Simulation summary

HSE06 predicts that tetragonal Ag2CdO4 [I41/amd] has a HSE06 BTE lattice thermal conductivity κ_L in the best-conducting direction at 300 K of 22.63 W/mK.

HSE06 predicts that cubic MgIr2S4 [Fd-3m] (temperature: 300) has a HSE06 BTE lattice thermal conductivity κ_L in the best-conducting direction at 300 K of 33.63 W/mK, a κ_L,avg (300 K, isotopically pure, BTE, HSE06) of 33.99 W/mK, a relative contribution of four-phonon processes to the scattering of heat-carrying modes at 300 K, from the Boltzmann transport equation with HSE06 of 2.9 %, a phonon mean free path at which the normalized cumulative κ_L reaches 0.5 (BTE with HSE06, T = 300 K) of 288.5 nm, a HSE06 lattice thermal conductivity in the a direction at 300 K from the phonon BTE of 33.63 W/mK and a κ_ph,b (300 K, HSE06 BTE) of 33.63 W/mK.